Simulation summary

According to TASK on r2SCAN geometries, SiGe (F-43m) with S on 6.25% of the Ge sites (1.5×10²¹ cm⁻³) (ordered alloy, periodic array of neutral dopants, at the undoped r2SCAN lattice, no spin-orbit coupling) (remark: not checked against measurements; its carriers are neither clearly free nor bound) has a calculated mean energy of the impurity band in the gap (above the valence band edge) of 1.13 eV, a calculated bottom of the impurity band in the gap (above the valence band edge) of 0.62 eV, a calculated top of the impurity band in the gap (above the valence band edge) of 1.32 eV, a filling of the impurity band in the gap of 98 %, a share on S of the impurity band in the gap of 16 % and a share on S's neighbors of the impurity band in the gap of 37 %.

At the LAK on r2SCAN geometries level, 0.781 at.% O-substituted Si (Fd-3m, impurity density 3.9×10²⁰ cm⁻³) (periodic doping, neutral dopants in a C$_{2v}$ configuration, cell held at the pristine r2SCAN size and shape, no spin-orbit interaction) (remark: not checked against measurements) shows a calculated mean energy of the impurity band in the gap (above the valence band edge) of 0.80 eV, a calculated bottom of the impurity band in the gap (above the valence band edge) of 0.70 eV, a calculated top of the impurity band in the gap (above the valence band edge) of 0.99 eV, a filling of the impurity band in the gap of 0.0 %, a share on O of the impurity band in the gap of 2 % and a share on O's neighbors of the impurity band in the gap of 50 %.